Ba5In5Bi (space group P-6m2) | r2SCAN | formation energy from the elements -0.71 eV/atom
CaAgAs (space group Pnma) | r2SCAN, quasi-harmonic to first order | direction-averaged linear expansion coefficient αL(300 K) computed with the r2SCAN functional 18.5 ×10⁻⁶ K⁻¹ | r2SCAN-calculated mean Grüneisen constant at 300 K 1.94 | isochoric temperature derivative of pressure at 300 K from r2SCAN 3.58 MPa/K
SrIn4PbTe2 (space group Cmcm) | r2SCAN+rVV10 | formation energy from the elements -0.58 eV/atom
AgNbBr3Cl3 (space group C2) | r2SCAN, static, by perturbation theory | powder-averaged static SHG coefficient 6.90 pm/V | maximum co-polarised NLO coefficient d in the static limit 16.14 pm/V
RhBe6 (space group P-6m2) | r2SCAN | α²F-weighted log-average phonon energy from r2SCAN 39.7 meV | λL (clean limit) 56 nm | clean-limit coherence length (r2SCAN) 2577 nm | λ⟨ω²⟩ (r2SCAN) 946 meV²
CsLiThSe3 (space group Cmcm) | r2SCAN+rVV10 | mass density 5.41 g cm⁻³ | decomposition energy ΔEd (compound minus competing phases) -23 meV/atom | atomization energy per atom 4.64 eV/atom
KB3O5 (potassium triborate) (space group C2) | r2SCAN+rVV10 | cell volume per atom 11.3 Å^3/atom
Rb4CdP2 (space group R-3m), temperature: 300 | Boltzmann equation in PET-MAD (on a structure that the potential relaxed and DFT didn't) | phonon mean free path at 50% cumulative lattice thermal conductivity at 300 K (BTE, machine-learning potential) 13.3 nm
K2In2Al3F13 (space group P-1) | HSE06 | calculated smallest direct gap 3.10 eV
ZrIr3B2 (space group P6/mmm) | r2SCAN | cell volume per atom 12.9 Å^3/atom
ordered Na0.5Li0.5O (space group P6_3/mmc) | r2SCAN | net spin moment 0.00 μ_B/atom
Na2Ni3S4 (space group Fmmm), gap: HSE06, wavelength: 589, thickness: 500 | r2SCAN with independent particles and HSE06's gap, at long wavelengths | long-wavelength refractive index (IPA) 2.67 | zero-frequency birefringence at the independent-particle level 0.078